## Mg2MnO4 [Cmmm, No. 65], temp. 300 K
r²SCAN+U results
frequency at 50% cumulative lattice thermal conductivity: 144 1/cm
frequency at 90% cumulative lattice thermal conductivity: 338 1/cm

## Sr3Y(BO3)3 [R-3, No. 148], temp. 300 K
r2SCAN results
frequency at 50% cumulative lattice thermal conductivity: 44 1/cm
frequency at 90% cumulative lattice thermal conductivity: 209 1/cm

## Sr2CaTeO6 [P2_1/c, No. 14], temp. 300 K
r2SCAN results
frequency at 50% cumulative lattice thermal conductivity: 57 1/cm
frequency at 90% cumulative lattice thermal conductivity: 148 1/cm

## BaLaGa3O7 [Cmm2, No. 35], temp. 300 K
r2SCAN results
frequency at 50% cumulative lattice thermal conductivity: 49 1/cm
frequency at 90% cumulative lattice thermal conductivity: 318 1/cm

## Sr3Ni2O6 [R-3c, No. 167], temp. 300 K
r²SCAN+U results
frequency at 50% cumulative lattice thermal conductivity: 61 1/cm
frequency at 90% cumulative lattice thermal conductivity: 167 1/cm

## Li3LaBi2 [P-3m1, No. 164], temp. 600 K
r2SCAN results
frequency at 50% cumulative lattice thermal conductivity: 39 1/cm
frequency at 90% cumulative lattice thermal conductivity: 72 1/cm

## Ba2ZnAs2 [Cmc21], at 600 K
r²SCAN+rVV10 results
frequency at 50% cumulative lattice thermal conductivity: 35 1/cm
frequency at 90% cumulative lattice thermal conductivity: 103 1/cm

## CoSnO3 [R-3, No. 148], temp. 600 K
r²SCAN+U results
frequency at 50% cumulative lattice thermal conductivity: 65 1/cm
frequency at 90% cumulative lattice thermal conductivity: 193 1/cm

## Ca2BiGaO6 [P2_1/c, No. 14], temp. 600 K
r2SCAN results
frequency at 50% cumulative lattice thermal conductivity: 64 1/cm
frequency at 90% cumulative lattice thermal conductivity: 272 1/cm

## IrTaO4 [I4_1md, No. 109], temp. 300 K
r2SCAN results
frequency at 50% cumulative lattice thermal conductivity: 59 1/cm
frequency at 90% cumulative lattice thermal conductivity: 184 1/cm

## SiB3 [Imma], at 600 K
r2SCAN results
frequency at 50% cumulative lattice thermal conductivity: 125 1/cm
frequency at 90% cumulative lattice thermal conductivity: 376 1/cm

## KGdTe2 [R-3m, No. 166], temp. 300 K
r²SCAN+rVV10 results
frequency at 50% cumulative lattice thermal conductivity: 51 1/cm
frequency at 90% cumulative lattice thermal conductivity: 106 1/cm

## BaVN2 [Cmce, No. 64], temp. 600 K
r2SCAN results
frequency at 50% cumulative lattice thermal conductivity: 73 1/cm
frequency at 90% cumulative lattice thermal conductivity: 369 1/cm

## ZnSnTeO6 [P321], at 600 K
r2SCAN results
frequency at 50% cumulative lattice thermal conductivity: 57 1/cm
frequency at 90% cumulative lattice thermal conductivity: 159 1/cm

## Mg3N2 [R-3c, No. 167], temp. 600 K
r2SCAN results
frequency at 50% cumulative lattice thermal conductivity: 137 1/cm
frequency at 90% cumulative lattice thermal conductivity: 356 1/cm

## Sr2ZnPN [P2_1/m, No. 11], temp. 300 K
r2SCAN results
frequency at 50% cumulative lattice thermal conductivity: 55 1/cm
frequency at 90% cumulative lattice thermal conductivity: 137 1/cm